Computed values

crystal; case; method; remark; thermodynamic threshold (T = 0 K) [eV]
gas-phase negative ion formation via e⁻ + BH2Br → BH2 + Br⁻; -; ωB97M-V//ωB97X-D3(BJ); not checked against measurements; 1.31
the gas-phase dissociative ionization e⁻ + SiCl3(Me-amd) → SiCl3 + Me-amd⁺ (rearranged) + 2 e⁻; Me-amd: N,N'-dimethylacetamidinato; PBE0-D3(BJ)//ωB97X-D3(BJ); not checked against measurements; 12.39
Mg⁺ + F⁻ ion-pair channel in gas-phase electron–MgF collisions; -; CCSD(T)//ωB97X-D3(BJ); not checked against measurements; 8.79
gas-phase electron-impact dissociative ionization MoO2Cl2(AsH3) + e⁻ → O⁺ + MoOCl2(AsH3) + 2e⁻; -; ωB97M-V//ωB97X-D3(BJ); "not checked against measurements; a ground state's spin is unsure"; 19.01
the gas-phase dissociative ionization e⁻ + Zn(OH)(dmap) → Zn(OH) + dmap⁺ (rearranged) + 2 e⁻; dmap: 1-dimethylamino-2-propoxo; PBE0-D3(BJ)//ωB97X-D3(BJ); not checked against measurements; 8.95
dissociative attachment of an electron to an isolated SnCl4(py) molecule to give SnCl3(py) and an atomic chlorine anion; py: pyridine; r²SCAN-D4//ωB97X-D3(BJ); not checked against measurements; -0.28
gas-phase dissociative ionization e⁻ + InMe(SiH3) → InMe + SiH3⁺ + 2 e⁻; -; ωB97M-V//ωB97X-D3(BJ); not checked against measurements; 9.10
gas-phase negative ion formation via e⁻ + ZnBrI → ZnBr + I⁻; -; ωB97M-V//ωB97X-D3(BJ); not checked against measurements; 0.24
gas-phase dissociative electron attachment e⁻ + SnEtCl → SnEt + Cl⁻; -; ωB97M-V//ωB97X-D3(BJ); not checked against measurements; 0.41
the gas-phase dissociative ionization e⁻ + MeSH → SMe + H⁺ + 2 e⁻; parent molecule: methanethiol; B2GP-PLYP-D3(BJ)//ωB97X-D3(BJ); not checked against measurements; 17.13
gas-phase dissociative electron attachment e⁻ + GaMeF2 → GaMeF⁻ + F; -; CCSD(T)//ωB97X-D3(BJ); not checked against measurements; 3.91
gas-phase dissociative electron attachment e⁻ + NiCp(allyl) → Ni(allyl)⁻ + Cp; -; r²SCAN-D4//ωB97X-D3(BJ); not checked against measurements; 3.40
electron-induced heterolytic dissociation Pt(CO)3 → Pt(CO)2⁻ + CO⁺ in the gas phase; -; r²SCAN-D4//ωB97X-D3(BJ); not checked against measurements; 13.87
gas-phase dissociative ionization e⁻ + BiMe → Bi + CH3⁺ + 2 e⁻; -; B2GP-PLYP-D3(BJ)//ωB97X-D3(BJ); not checked against measurements; 11.51
gas-phase dissociative electron attachment e⁻ + TaO(OMe)2 → Ta(OMe)2⁻ + O; -; PBE0-D3(BJ)//ωB97X-D3(BJ); "not checked against measurements; a ground state's spin is unsure"; 7.32
gas-phase dissociative ionization e⁻ + SiMe3(NHMe) → SiMe2(NHMe) + CH3⁺ + 2 e⁻; -; CCSD(T)//ωB97X-D3(BJ); not checked against measurements; 13.69
gas-phase electron-impact dissociative ionization VS + e⁻ → V⁺ + S + 2e⁻; -; B2GP-PLYP-D3(BJ)//ωB97X-D3(BJ); not checked against measurements; 10.80
reaction SiCl2(OH)2(g) + e⁻ → SiCl2(OH)⁺(g) + OH⁻(g) + e⁻; -; ωB97M-V//ωB97X-D3(BJ); not checked against measurements; 11.38
gas-phase dissociative ionization e⁻ + TiCl3(OSiMe3) → TiCl3 + OSiMe3⁺ (rearranged) + 2 e⁻; -; B2GP-PLYP-D3(BJ)//ωB97X-D3(BJ); not checked against measurements; 11.01
gas-phase DEA reaction e⁻ + NbI → Nb + I⁻; -; CCSD(T)//ωB97X-D3(BJ); not checked against measurements; 0.22
gas-phase dissociative ionization e⁻ + GeH2(SMe2) → GeH(SMe2) + H⁺ + 2 e⁻; -; r²SCAN-D4//ωB97X-D3(BJ); not checked against measurements; 16.49
gas-phase dissociative ionization e⁻ + SiCl(OMe) → SiCl⁺ + OCH3 + 2 e⁻; -; ωB97M-V//ωB97X-D3(BJ); not checked against measurements; 11.95
the gas-phase dissociative ionization e⁻ + AlH3(PMe3) → AlH2(PMe3) + H⁺ + 2 e⁻; -; B2GP-PLYP-D3(BJ)//ωB97X-D3(BJ); not checked against measurements; 17.11
the gas-phase dissociative electron attachment e⁻ + BCl2(OPh) → BCl(OPh)⁻ + Cl; -; B2GP-PLYP-D3(BJ)//ωB97X-D3(BJ); not checked against measurements; 4.02
gas-phase negative ion formation via e⁻ + SnH2(CF3) → SnH(CF3) + H⁻; -; CCSD(T)//ωB97X-D3(BJ); not checked against measurements; 1.14
the gas-phase ion-pair formation e⁻ + RuF3Cl → RuF3⁺ + Cl⁻ + e⁻; -; PBE0-D3(BJ)//ωB97X-D3(BJ); "not checked against measurements; a ground state's spin is unsure"; 9.57
gas-phase dissociative electron attachment e⁻ + SiI(NMe2)2 → Si(NMe2)2 + I⁻; -; PBE0-D3(BJ)//ωB97X-D3(BJ); not checked against measurements; -1.24
gas-phase dissociative ionization e⁻ + SiF3(NEtMe) → SiF3⁺ + NEtMe + 2 e⁻; -; PBE0-D3(BJ)//ωB97X-D3(BJ); not checked against measurements; 13.53
dissociative electron capture by gaseous InCl3(CO) to form the InCl3⁻ anion and neutral CO; -; r²SCAN-D4//ωB97X-D3(BJ); not checked against measurements; -2.16
gas-phase dissociative electron attachment e⁻ + ZrCl2(OiPr) → ZrCl(OiPr)⁻ + Cl; -; r²SCAN-D4//ωB97X-D3(BJ); not checked against measurements; 4.52
electron-induced heterolytic cleavage HfCl3Br → HfCl2Br⁺ + Cl⁻ in the gas phase; -; ωB97M-V//ωB97X-D3(BJ); not checked against measurements; 9.35
the gas-phase dissociative electron attachment e⁻ + ZnFI → ZnI + F⁻; -; r²SCAN-D4//ωB97X-D3(BJ); not checked against measurements; 1.77